First-principles data

Formula & Space group & Theory & Result \\
\hline
PdNi₂Sn & #123 & SCAN+rVV10 & volume 13.5 Å³ per atom \\
ZrTi₃Pd₂ & #38 & PET-OMat-S (machine-learned potential) & shear modulus (Hill average) 43.60 GPa; Young's modulus (Hill average) 117.3 GPa; highest zone-centre vibration of the computed cell 280.6 cm⁻¹; energy of mixing from Zr2Pd and Ti2Pd in the I4/mmm structure 21.52 meV/atom; Poisson's ratio (Hill average) 0.346; longitudinal speed of sound in a polycrystal 5.072 km/s \\